- Sr2CuO3 (space group Immm), (100) surface, 5.3 Å film: DFT (PBE) surface energy 1.5 J/m2